Calculated properties

r2SCAN+rVV10//rev-vdW-DF2 predicts that the reaction Ti(N(CH3)2)2Cl2* + SiH3* → Ti(N(CH3)2)2Cl* + SiH3Cl* on Si-terminated C54-TiSi2(111) (remark: the same calculation in rev-vdW-DF2 missed its lab check) has an E_act vs. separately adsorbed reactants of 1.26 eV.
RPBE//rev-vdW-DF2 gives the reaction Ru(cymene)* + O* → Ru(cyclo[C(C(CH3)2)CHCHC(CH3)CHCH])* + OH* on Ru(0001) (cymene: p-cymene) (remark: the barrier may be too low, as DFT didn't follow the whole path) an E_act vs. separately adsorbed reactants of 1.42 eV.
rev-vdW-DF2 predicts that the surface reaction MoF6(ads) + Al(ads) → MoF5(ads) + AlF(ads) on Mo(110) (remark: this method missed its lab check; an adsorbed state has a lower form, perhaps behind a barrier; the barrier may be too low, as DFT didn't follow the whole path) has an E_act vs. separately adsorbed reactants of 0.25 eV.
r2SCAN+rVV10//rev-vdW-DF2 gives the reaction Rh(Cp)* + H* → Rh* + CpH* on Rh(111) (remark: the same calculation in rev-vdW-DF2 missed its lab check; the path may rise further; a lower path, on which other bonds change too, may exist; only an estimate, as no saddle converged; the slab's lower magnetic state isn't used) an E_act vs. separately adsorbed reactants of 1.81 eV.
rev-vdW-DF2 predicts that the reaction IrF* + H* → Ir* + HF* on Ir(111) (remark: this method missed its lab check; the saddle is only one stage's, and another may be higher; DFT didn't follow the whole path) has an E_act vs. separately adsorbed reactants of 1.53 eV.
r2SCAN+rVV10//rev-vdW-DF2 gives H2O_ad + O_ad → 2 OH_ad on the mixed Co–Si termination of CoSi2(110) (remark: the same calculation in rev-vdW-DF2 missed its lab check) an E_act vs. separately adsorbed reactants of 0.16 eV.
r2SCAN+rVV10//rev-vdW-DF2 predicts that the reaction Nb(N(CH3)2)2* + H* → Nb(N(CH3)2)* + HN(CH3)2* on Si-terminated NbSi2(10-12) (remark: the same calculation in rev-vdW-DF2 missed its lab check) has an E_act vs. separately adsorbed reactants of 1.48 eV.
RPBE//rev-vdW-DF2 predicts that the surface reaction Pt(CH3)(ads) + O(ads) → Pt(CH2)(ads) + OH(ads) on Pt(111) has an E_act vs. separately adsorbed reactants of 1.74 eV.
RPBE//rev-vdW-DF2 gives the reaction Si2H6* + Cl* → SiH3SiH2* + HCl* on Si-terminated TiSi(210) (axes b < c < a) (remark: an adsorbate has partly split; the barrier may be too low, as DFT didn't follow the whole path; the barrier may be far too high, as the path may not begin at the reactant's lowest pose) an E_act vs. separately adsorbed reactants of 1.96 eV.
optB88-vdW//rev-vdW-DF2 predicts that the Ni(111) surface step *Ni(acac)2 + *H → *Ni(acac) + *Hacac (Hacac: acetylacetone (enol), acac: acetylacetonate) (remark: the same calculation in rev-vdW-DF2 missed its lab check; close to its periodic image, so may depend on the cell's size; the saddle is only one stage's, and another may be higher; DFT didn't follow the whole path) has an E_act vs. separately adsorbed reactants of 1.09 eV.
rev-vdW-DF2 predicts that the elementary step AlH(CH3)2F* + RhF5* → Al(CH3)2F* + RhHF5* on Al/Rh-terminated RhAl(110) (remark: this method missed its lab check; a pose with a barely broken bond is lower; only an estimate, as no saddle converged; further bonds break past the saddle; the top lies below the separated reactants or products) has an E_act vs. separately adsorbed reactants of 0.46 eV.
r2SCAN+rVV10//rev-vdW-DF2 predicts that the conversion of adsorbed AlH(CH3)2Cl and adsorbed TaCl4 into adsorbed Al(CH3)2Cl and adsorbed TaHCl4 on Al-terminated Al3Ta(110) (remark: the same calculation in rev-vdW-DF2 missed its lab check; the program warned about an electronic state; the barrier may be too low, as DFT didn't follow the whole path; a much lower path may exist) has an E_act vs. separately adsorbed reactants of 1.64 eV.
r2SCAN+rVV10//rev-vdW-DF2 predicts that the reaction AlCl2* + CuI* → AlCl2I* + Cu* on Al-terminated θ-CuAl2(001) (remark: the same calculation in rev-vdW-DF2 missed its lab check; the saddle is only one stage's, and another may be higher; DFT didn't follow the whole path) has an E_act vs. separately adsorbed reactants of 0.68 eV.
rev-vdW-DF2 predicts that the reaction 2 NH2* → NH3* + NH* on N-terminated ε-TaN(10-11) (remark: this method missed its lab check) has an E_act vs. separately adsorbed reactants of 1.31 eV.
rev-vdW-DF2 predicts that the conversion of adsorbed AlH(CH3)2 and adsorbed TiBr4 into adsorbed AlH(CH3)2Br and adsorbed TiBr3 on Al-terminated Al3Ti(110) (remark: this method missed its lab check; the program warned about an electronic state) has an E_act vs. separately adsorbed reactants of 0.29 eV.
optB88-vdW//rev-vdW-DF2 gives the reaction W((CH3)3CN)2(N(CH3)2)2* + H* → W((CH3)3CN)2(N(CH3)2)* + HN(CH3)2* on W(110) (remark: the same calculation in rev-vdW-DF2 missed its lab check) an E_act vs. separately adsorbed reactants of 1.50 eV.
optB88-vdW//rev-vdW-DF2 predicts that the surface reaction Al(N(CH3)2)3(ads) + CoCl2(ads) → Al(N(CH3)2)3Cl(ads) + CoCl(ads) on Al/Co-terminated CoAl(110) (remark: the same calculation in rev-vdW-DF2 missed its lab check; the barrier may be far too high, as the path may not begin at the reactant's lowest pose) has an E_act vs. separately adsorbed reactants of 1.38 eV.
rev-vdW-DF2 gives the reaction Ni(CH3CH(CH2)CH3)Cl* + H* → NiCl* + CH3CH(CH3)CH3* on Al/Ni-terminated NiAl(110) (remark: this method missed its lab check) an E_act vs. separately adsorbed reactants of 0.38 eV.
RPBE//rev-vdW-DF2 predicts that the reaction Al(CH3CH(CH2)CH3)3Cl* + Ti(N(CH3)2)2Cl* → Ti(CH3CH(CH2)CH3)(N(CH3)2)2Cl* + Al(CH3CH(CH2)CH3)2Cl* on Al-terminated γ-TiAl(110) (remark: may include the slab's own magnetism; a lower minimum lies just before the saddle) has an E_act vs. separately adsorbed reactants of 2.00 eV.